PBEsol run on α-cristobalite SiO₂(101) with a single-silanol density of 4.9 nm⁻², band of the O-H stretch of hydrogen-bonded OH bonded to Si (the higher in wavenumber of 2 such; one mode per cell) at the reacting site after the step O-H* + Hf(OiPr)4 → O-Hf(OiPr)3* + iPrOH, in-plane cell area of 1.6 nm² (remark: another conformer than in r2SCAN+rVV10; the product may have lower forms) finished: mean bond length ⟨r⟩ of the stretching bonds = 0.991 angstrom
r2SCAN+rVV10 run on β-Si₃N₄(0001) covered with NH₂ (6.0 nm⁻²) and NH (6.0 nm⁻²), band of the Si-N stretch of NH2 bonded to Hf and Si (3 modes per cell) at the reacting site before the step N-H* + N-Hf(NH2)3* → (N)2Hf(NH2)2* + NH3 (earlier: HfCl4 binds at N-H and loses Cl as HCl, then NH3 replaces the grafted group's Cl with NH2, releasing HCl (three times)), in-plane cell area of 1.5 nm² finished: mean bond length ⟨r⟩ of the stretching bonds = 1.766 angstrom, axial component of the bond's Cartesian interatomic force constant = 15.7 eV/Å², participation of the named motion in the band = 48 %
r2SCAN+rVV10 run on clean Mo(110), band of the N-H stretch of NH bonded to C and two Mo (one mode per cell) at the reacting site after the step aniline → NHPh* + H* (aniline dissociates at a bond to H), in-plane cell area of 1.1 nm² (remark: the product may have lower forms) finished: mean bond length ⟨r⟩ of the stretching bonds = 1.019 angstrom, axial component of the bond's Cartesian interatomic force constant = 38.9 eV/Å²